At the r2SCAN level, TiNbRu3Ga (Amm2) (remark: without LO-TO splitting) shows a highest optical phonon frequency at Γ of 284 cm⁻¹.
At the r2SCAN+D4 level, IKO$_6$Sr$_2$ (R-3) (remark: without LO-TO splitting) shows a highest optical phonon frequency at Γ of 719 cm⁻¹.